Relaxed structures from a DFT study of the aqueous cleavage of the Si-O bond of Si(CH2OH)(OH)2-OSiH3 (a cluster model of a low-k film or a silane's monolayer) by F⁻; 3 further explicit waters

They can include metastable forms and fragments. Learned potentials proposed many of the starting structures.

The reactants' complex (1 C, 1 F, 14 H, 7 O and 2 Si atoms, charge -1, singlet), relaxed in B3LYP-D4 in a continuum of water:
25
pbc="F F F"
O -1.677 0.092 -1.177
C -0.602 -0.824 -1.459
Si 0.819 -0.762 -0.23
O 1.528 0.718 -0.202
O 0.362 -1.228 1.268
O 1.931 -1.833 -0.774
Si 3.521 -2.255 -0.805
F -0.946 0.455 2.655
O -2.922 -0.341 1.201
O 0.157 2.449 1.351
O -1.373 2.778 -0.937
H -2.122 -0.137 -0.321
H -0.992 -1.856 -1.538
H -0.216 -0.563 -2.458
H 1.102 1.409 0.378
H -0.139 -0.577 1.852
H 4.017 -2.502 0.571
H 3.649 -3.493 -1.608
H 4.324 -1.174 -1.426
H -2.22 0.009 1.823
H -3.663 0.278 1.271
H -0.308 1.761 1.898
H -0.474 2.676 0.63
H -2.277 3.122 -0.885
H -1.478 1.801 -1.077

The products' complex (1 C, 1 F, 14 H, 7 O and 2 Si atoms, charge -1, singlet), relaxed in B3LYP-D4 in a continuum of water:
25
pbc="F F F"
O -1.563 -0.384 0.036
C -1.743 0.147 -1.29
Si -0.122 0.572 -2.137
O 0.749 -0.727 -2.592
O 0.726 1.644 -1.26
O 0.153 1.24 1.195
Si -0.256 2.367 2.278
F -0.489 1.291 -3.544
O 1.761 -2.163 -0.611
O 2.286 -0.305 1.339
O -0.752 -2.949 0.23
H -0.956 0.224 0.557
H -2.285 -0.611 -1.879
H -2.393 1.042 -1.26
H 1.18 -1.275 -1.868
H 0.55 1.585 -0.251
H -1.646 2.177 2.796
H -0.201 3.749 1.709
H 0.647 2.362 3.47
H 1.993 -1.514 0.101
H 0.913 -2.563 -0.302
H 2.314 -0.712 2.217
H 1.473 0.286 1.346
H -1.244 -3.462 -0.427
H -1.095 -2.019 0.145

An intermediate (1 C, 1 F, 14 H, 7 O and 2 Si atoms, charge -1, singlet), relaxed in B3LYP-D4 in a continuum of water:
25
pbc="F F F"
O -1.613 -1.314 0.053
C -1.105 -0.391 -0.936
Si -0.197 1.113 -0.214
O -0.884 2.65 -0.173
O 1.417 0.92 0.267
O -0.804 0.778 1.416
Si -1.424 1.673 2.63
F 0.405 1.457 -1.851
O 1.969 -0.419 -3.145
O 0.329 -3.224 0.085
O 2.457 -1.549 -0.609
H -1.557 -0.825 0.899
H -0.428 -0.948 -1.602
H -1.94 -0.036 -1.569
H -0.719 3.166 -0.975
H 1.491 0.797 1.224
H -0.536 2.807 3.001
H -1.575 0.798 3.823
H -2.766 2.226 2.301
H 1.4 0.29 -2.782
H 2.197 -0.939 -2.342
H 0.418 -3.595 0.976
H -0.421 -2.579 0.148
H 2.15 -0.681 -0.266
H 1.736 -2.174 -0.359

A reactant or product on its own (1 C, 8 H, 4 O and 2 Si atoms, singlet), relaxed in B3LYP-D4 in a continuum of water:
15
pbc="F F F"
O 1.748 0.799 -0.724
C 0.901 -0.192 -1.325
Si -0.795 -0.08 -0.555
O -1.547 1.357 -0.837
O -1.642 -1.34 -1.175
O -0.704 -0.168 1.068
Si 0.204 -0.033 2.435
H 2.637 0.722 -1.101
H 0.828 -0.044 -2.419
H 1.306 -1.209 -1.166
H -1.741 1.604 -1.755
H -2.59 -1.424 -0.987
H -0.616 -0.513 3.571
H 1.427 -0.863 2.316
H 0.584 1.383 2.655

A reactant or product on its own (1 C, 1 F, 5 H, 3 O and 1 Si atoms, singlet), relaxed in B3LYP-D4 in a continuum of water:
11
pbc="F F F"
O -1.56 0.965 -0.81
C -0.934 0.502 0.393
Si 0.744 -0.187 -0.014
O 1.429 -0.68 1.375
O 0.753 -1.431 -1.071
F 1.629 1.002 -0.67
H -2.441 1.304 -0.592
H -0.823 1.32 1.13
H -1.534 -0.289 0.88
H 2.242 -1.209 1.374
H 0.495 -1.296 -1.996
